| formula | space group | system | experiment | method | remark | result |
|---|---|---|---|---|---|---|
| CdSnGe2O7 | Imma, No. 74 | neutral tin-on-cadmium antisite defect (SnCd), simulation box of 44 atoms | - | DD-RSH-CAM | - | calculated widest gap near the Fermi level 1.943 eV; calculated gap between filled and empty levels 1.792 eV |
| Ru2Ni3PtAl6 | P4/mmm, No. 123 | - | - | r2SCAN+SOC | - | density of states within about 0.4 eV of the Fermi level 0.357 states/eV per atom |
| V4Ni2P3 | Amm2 | (010) surface, 10.5 Å film | - | HISS | - | work function 4.14 eV |
| (101)-oriented Mg4Au5Al surface | P4/mmm, No. 123 | 12.7 Å thick film | - | r2SCAN+D3(BJ)-ATM | doubtful | density of states within about 0.2 eV of the Fermi level 0.279 states/eV per atom |
| ZrMo2N3 | P63/mcm | neutral Mo vacancy, 36-atom cell | - | HSE06 | - | density of states within about 0.4 eV of the Fermi level 0.297 states/eV per atom |
| MnNi3 | P63/mmc | (0001) surface, 8.1 Å film | bulk MnNi3 (ordered fcc, Pm-3m): band gap = 0 eV (metallic, no gap) | rev-vdW-DF2 | - | calculated band gap 0.00 eV |
| V4W5 | I4/mmm, No. 139 | - | - | LDA | - | density of states within about 0.4 eV of the Fermi level 0.772 states/eV per atom |
| Ru4Co5Ir3 | C2, No. 5 | - | - | r2SCAN+rVV10 | - | calculated band gap 0.00 eV |
| ZrW2MoSe5S3 | Pm, No. 6 | - | - | optB88-vdW | doubtful: it includes the strain energy of another functional's geometry | energy of mixing from ZrW2MoS8 and ZrW2MoSe8 in the Pmm2 structure 9.130 meV/atom |
| stannite-type Cu2ZnSnS4 | - | substitutional selenium on the zinc site (SeZn), substituted fraction x = 1/4 | - | r2SCAN+rVV10 | - | substitution energy 3.66 eV |
| HfTaAl4 | F-43m, No. 216 | neutral aluminum-on-tantalum antisite defect (AlTa), simulation box of 24 atoms | - | LDA | - | density of states within about 0.4 eV of the Fermi level 0.468 states/eV per atom |
| Sc2SnO2 | I4/mmm, No. 139 | - | - | PBEsol | - | density of states within about 0.4 eV of the Fermi level 0.164 states/eV per atom |
| SrAgZnSi2 | I-4m2, No. 119 | substitutional indium on the zinc site (InZn), substituted fraction x = 1/5 | - | r2SCAN | - | substitution energy 0.31 eV |
| Sr2CdSb2 | Cmc21 | (100) surface, 7.1 Å film | - | HSE06 | - | ionization energy 4.19 eV |
| Y2Pt4ZnGa3 | C222 | - | - | PBEsol | - | density of states within about 0.4 eV of the Fermi level 0.475 states/eV per atom |
| Hf3TiSe8 | R-3m, No. 166 | two-dimensional (2D) nanosheet, 2L | - | HSEsol | - | ionization energy 5.92 eV |